| Formula | Symmetry | Theory | Result |
|---|---|---|---|
| MgInGaTe<sub>4</sub> | #82 | r²SCAN+rVV10 shifted to the HSE06 gap | long-wavelength refractive index 2.80; clamped-ion dielectric permittivity ε(∞) 7.84; real part of the complex refractive index at 589 nm 3.28; Δn(λ → ∞) 0.023; birefringence (λ = 589 nm) 0.043; direct absorption onset at α = 1 μm⁻¹ 2.18 eV |
| Ba<sub>9</sub>La<sub>3</sub>Mg<sub>5</sub>Nb<sub>7</sub>O<sub>36</sub> | #25 | DFT (r2SCAN) | conduction-band density-of-states effective mass 2.5 m_0; effective density of states in the conduction band at room temperature 9.8e+19 per cm³; energy offset of the second conduction band from the first 0.08 eV; effective mass (holes) 4.5 m_0; density-of-states mass m<sub>d</sub>* for holes 8.1 m_0; effective valence band density of states (300 K) 5.7e+20 per cm³ |
| Ca2Pt2Sn3 | C2/m | DFT (r2SCAN) | absorptive part of the interband relative permittivity at 0.5 eV 48; absorptive part of the interband relative permittivity at 0.75 eV 45; absorptive part of the interband relative permittivity at 1 eV 34; absorptive part of the interband relative permittivity at 1.25 eV 26; absorptive part of the interband relative permittivity at 1.5 eV 24; absorptive part of the interband relative permittivity at 2 eV 16 |
| Mn<sub>3</sub>Fe<sub>2</sub>Cr(PO<sub>4</sub>)<sub>6</sub> | #1 | r²SCAN+U | μ_Cr 2.35 μB |
| WNiIr<sub>2</sub> | #47 | DFT (r2SCAN) | reflectivity (450 nm) 61 %; reflectivity (550 nm) 63 %; reflectivity (633 nm) 64 %; reflectivity (650 nm) 64 % |
| Sr<sub>2</sub>Ca<sub>3</sub>Pt<sub>2</sub> | #12 | DFT (r2SCAN) | Fermi-level DOS including spin-orbit effects 0.39 per eV per atom |
| La<sub>2</sub>NiIrGa | #129 | DFT (r2SCAN) | unscreened free-carrier plasma energy ħω_p 3.12 eV; minimum unscreened plasma energy over polarizations 1.77 eV; lowest plasmon excitation energy 11.20 eV; quasi-static Q<sub>LSPR</sub> (−ε<sub>1</sub>/ε<sub>2</sub>) at 633 nm 0.07; solar-weighted absorptance of an optically thick sample 46 %; luminous transmittance of a 10 nm thick film 25 % |
| C<sub>21</sub>H<sub>19</sub>P | #1 | r²SCAN+rVV10 | average Bader volume of C 11.4 Å3; average Bader volume of H 6.5 Å3; average Bader volume of P 16.8 Å3 |
| BaLa2MnSe5 | I4/mcm | r²SCAN+rVV10 | first-neighbor distance r(Mn–Se) 2.44 Å; first-neighbor distance r(La–Se) 2.93 Å; first-neighbor distance r(Ba–Se) 3.54 Å |
| C11H11N3S2 | P-1 | r²SCAN with spin–orbit coupling | SOC-induced valence-band spin splitting 0.00 meV; spin-splitting coefficient α<sub>VB</sub> 0.00 eV Å; spin-orbit-induced spin splitting in the conduction band 0.00 meV; spin-splitting coefficient α for conduction electrons 0.00 eV Å |
| fassinaite (Pb<sub>2</sub>(CO<sub>3</sub>)(S<sub>2</sub>O<sub>3</sub>)) | - | DFT (r2SCAN) | E<sub>f</sub> -1.33 eV/atom |
| monoclinic TaS<sub>3</sub> | - | r²SCAN+rVV10 | Drude plasma energy ħΩ_p 2.08 eV; RMS Fermi velocity 5.63 ×10⁵ m/s; ρ<sub>0λ</sub> product 64.0 ×10⁻¹⁶ Ω m²; plasma frequency along the direction where it is lowest 0.23 eV; plasma frequency along the direction where it is highest 3.55 eV; best-axis ρλ 22.0 ×10⁻¹⁶ Ω m² |
| Gd<sub>3</sub>Pt<sub>4</sub> | #148 | DFT (r2SCAN) | Gd-projected spin moment magnitude from a calculation with spin-orbit coupling 7.00 μB; net spin magnetisation including spin-orbit coupling 21.32 μB per formula unit |
| Ti10PdSb5 | I422 | DFT (r2SCAN) | ρλ product along the least favorable axis 51.3 ×10⁻¹⁶ Ω m² |
| NaCeAu<sub>2</sub>P<sub>2</sub> | #164 | DFT (r2SCAN) | μ_Ce 1.00 μB |
| BaPtAl<sub>2</sub> | #63 | DFT (r2SCAN) | mean atomic volume 24.5 Å³/atom |